Computed values

According to optB86b-vdW, B2 TiRu (Pm-3m) (+6.75% shear strain between [001] and [110]) has a lowest zone-center optical phonon frequency (negative if imaginary) of 207.8 cm^-1.

According to PET-MAD-S 1.6+D3(BJ) (machine-learned potential), SnGe (Imm2) (+2.25% shear strain between [010] and [100]) has a lowest zone-center optical phonon frequency (negative if imaginary) of 45.83 cm^-1.

According to rVV10, BiSe2 (P-1) has a lowest zone-center optical phonon frequency (negative if imaginary) of 33.96 cm^-1.

According to r2SCAN+D3(BJ), Ruddlesden-Popper Ba2ZrO4 (I4/mmm) (at 6 GPa) has a lowest zone-center optical phonon frequency (negative if imaginary) of 96.92 cm^-1, an orientationally averaged electronic relative permittivity εr,∞ of 4.207, a directionally averaged long-wavelength refractive index of 2.051 and a double refraction (ne − no) of 0.041.

At the rVV10 level, HRhSe2 (Pmn21) shows a lowest zone-center optical phonon frequency (negative if imaginary) of 49.06 cm^-1.

According to r2SCAN+D3(BJ)-ATM, FrRbK2OI2 (I4mm) has a lowest zone-center optical phonon frequency (negative if imaginary) of 30.71 cm^-1, an orientationally averaged electronic relative permittivity εr,∞ of 2.934 and a directionally averaged long-wavelength refractive index of 1.713.

According to r²SCAN, Tl3H2F (I4/mmm) has a lowest zone-center optical phonon frequency (negative if imaginary) of -440.2 cm^-1.

At the PET-OMat-S+D3(BJ) (machine-learned potential) level, HfSn4S6Se4 (P3m1) (+1.5% biaxial strain in the (0001) plane, other dimensions held) shows a lowest zone-center optical phonon frequency (negative if imaginary) of 13.71 cm^-1.

According to r²SCAN, BeZn4SSe4 (R3m) (on the lattice of BeCd4SSe4) has a lowest zone-center optical phonon frequency (negative if imaginary) of 40.86 cm^-1, an orientationally averaged electronic relative permittivity εr,∞ of 6.320 and a directionally averaged long-wavelength refractive index of 2.514.

At the BEEF-vdW level, NaLiO2 (P-6m2) shows a lowest zone-center optical phonon frequency (negative if imaginary) of -174.7 cm^-1.

At the r²SCAN level, Be4SO3 (Amm2) (-1% biaxial strain in the (001) plane) shows a lowest zone-center optical phonon frequency (negative if imaginary) of 142.8 cm^-1, an orientationally averaged electronic relative permittivity εr,∞ of 3.671 and a directionally averaged long-wavelength refractive index of 1.916.

According to PBEsol, NbCdGa2 (P4/mmm) has a lowest zone-center optical phonon frequency (negative if imaginary) of 124.7 cm^-1.

At the PET-MAD-S 1.6 (machine-learned potential) level, K5H3F2 (C2/m) shows a lowest zone-center optical phonon frequency (negative if imaginary) of 85.37 cm^-1.

At the HSE06+D3(BJ) level, ZnSbS3 (C2/m) (remark: doubtful: it relaxed to a cell whose proportions differ from the given one's by over 8%) shows a lowest zone-center optical phonon frequency (negative if imaginary) of 32.52 cm^-1.

According to r²SCAN, La2O2Te (I4/mmm) (+1.5% uniaxial strain along [110]) has a lowest zone-center optical phonon frequency (negative if imaginary) of 66.44 cm^-1, a direction-averaged lattice contribution to the thermal conductivity at 300 K of 7.589 W/(m·K), a lattice thermal conductivity κ⊥ (normal to c) at 300 K of 9.403 W/(m·K), a κph ∥ c at 300 K of 3.962 W/(m·K) and an average lattice thermal conductivity of the isotopically pure crystal at 300 K of 7.777 W/(m·K).

At the Stillinger-Weber (force field) level, CdHgZnTe3 (Pmm2) shows a lowest zone-center optical phonon frequency (negative if imaginary) of 31.72 cm^-1.

According to r²SCAN, GaAlNP (R3m) has a lowest zone-center optical phonon frequency (negative if imaginary) of 75.00 cm^-1.

At the PBEsol level, MgPbF6 (R-3) shows a lowest zone-center optical phonon frequency (negative if imaginary) of 104.3 cm^-1.

At the SevenNet-l3i5 (machine-learned potential) level, Tl2CdPbBr6 (R3) shows a lowest zone-center optical phonon frequency (negative if imaginary) of 27.15 cm^-1.

According to r²SCAN, RbLiSnCl6 (P312) has a lowest zone-center optical phonon frequency (negative if imaginary) of 49.83 cm^-1, an orientationally averaged electronic relative permittivity εr,∞ of 2.540, a directionally averaged long-wavelength refractive index of 1.594 and a double refraction (ne − no) of -0.073.

According to LDA, MgSe2 (R-3m) (+3.6% biaxial strain in the (0001) plane, other dimensions held) has a lowest zone-center optical phonon frequency (negative if imaginary) of 78.86 cm^-1.

At the PBEsol level, Hf2NbC3 (P-3m1) shows a lowest zone-center optical phonon frequency (negative if imaginary) of 121.7 cm^-1, a phonon-limited in-plane resistivity ρab at 300 K of 23.43 μΩ cm, a c-axis resistivity due to electron-phonon scattering at 300 K of 20.48 μΩ cm, a λ of 0.467 and an average distance an electron travels between collisions at 300 K of 6.521 nm.

At the PET-OMat-S (machine-learned potential) level, MnCo5 (P-62m) shows a lowest zone-center optical phonon frequency (negative if imaginary) of 171.1 cm^-1.

At the PBEsol level, Cu6ZnGe (P-6m2) shows a lowest zone-center optical phonon frequency (negative if imaginary) of 104.7 cm^-1, a phonon-limited in-plane resistivity ρab at 300 K of 7.911 μΩ cm, a c-axis resistivity due to electron-phonon scattering at 300 K of 5.158 μΩ cm, a λ of 0.279 and an average distance an electron travels between collisions at 300 K of 14.22 nm.